Task: estimate the r2SCAN meta-GGA result for Sr substituting for Hf in ordered Hf0.5Zr0.5O2 [Pc] (N↑ − N↓ equivalent to 2 μB at q = +2 and 1 μB at q = +1) (remark: the same atoms are lower as another defect; such energies were too low in their lab check).
Answer: vertical emission energy if radiative (electron capture at charge +2) 3.41 eV

Task: estimate the HISS result for a W interstitial defect in cubic gallium arsenide (N↑ − N↓ equivalent to 3 μB at q = +3 and 2 μB at q = +2) (remark: such values missed their lab check).
Answer: vertical emission energy if radiative (electron capture at charge +3) 1.39 eV and vertical photoionization energy (hole release from charge +3) 0.33 eV

Q: What does HSE06 hybrid DFT give for P on Si's site next to interstitial O in β-Si3N4 [P63/m] (net spin 0 μB at charge +1 and 1 μB at charge 0, in a metastable form at charge 0) (remark: the pair isn't bound at some charges; such energies were too low in their lab check)?
A: The vertical emission energy if radiative (electron capture at charge +1) is 0.37 eV, the vertical photoionization energy (electron release from charge 0) is 3.54 eV, the vertical emission energy if radiative (hole capture at charge 0) is 2.22 eV and the vertical photoionization energy (hole release from charge +1) is 5.40 eV.

Q: What does HSE06 hybrid DFT give for a pair made of an O vacancy and an O vacancy in monoclinic hafnium oxide [P21/c] (O sites: CN = 4 to Hf, d_avg = 2.20 Å, and CN = 4 to Hf, d_avg = 2.20 Å, M = 0 μB (q = 0), 1 μB (q = -1), metastable at q = 0) (remark: the host also self-traps holes; such energies were too low in their lab check)?
A: The vertical emission energy if radiative (hole capture at charge -1) is 4.16 eV and the vertical photoionization energy (hole release from charge 0) is 5.57 eV.

Task: estimate the r2SCAN meta-GGA result for a pair made of a substitutional Zn dopant and a F interstitial defect in silicon-I (N↑ − N↓ equivalent to 1 μB at q = 0 and 0 μB at q = -1) (remark: such energies were too low in their lab check).
Answer: vertical emission energy if radiative (electron capture at charge 0) 0.39 eV and vertical photoionization energy (hole release from charge 0) 0.38 eV

Task: estimate the HSE06 hybrid DFT result for a pair made of P substituting for N and the Ga self-interstitial in alpha-gallium nitride (spin-polarized, total moment 0 μB at charge state +3 and 1 μB at charge state +2, not the lowest-energy structure but a metastable one at charge state +3) (remark: one charge is never the lowest (negative U); such energies were too low in their lab check).
Answer: vertical emission energy if radiative (electron capture at charge +3) 0.64 eV, vertical photoionization energy (electron release from charge +2) 2.21 eV, vertical emission energy if radiative (hole capture at charge +2) 1.00 eV and vertical photoionization energy (hole release from charge +3) 2.57 eV

Task: estimate the HISS result for interstitial C in monoclinic ZrO2 [P21/c] (net spin 0 μB at charge 0 and 1 μB at charge -1, in a metastable form at charge 0) (remark: one charge is never the lowest (negative U); a lower electronic state was found; such values missed their lab check).
Answer: vertical emission energy if radiative (electron capture at charge 0) 0.34 eV and vertical photoionization energy (electron release from charge -1) 3.46 eV

Q: What does r2SCAN meta-GGA give for Rh substituting for Mg in MgO (magnesium oxide) [Fm-3m] (N↑ − N↓ equivalent to 0 μB at q = +1 and 1 μB at q = 0) (remark: such energies were too low in their lab check)?
A: The vertical emission energy if radiative (electron capture at charge +1) is 1.09 eV, the vertical photoionization energy (electron release from charge 0) is 4.11 eV, the vertical emission energy if radiative (hole capture at charge 0) is 1.58 eV and the vertical photoionization energy (hole release from charge +1) is 4.61 eV.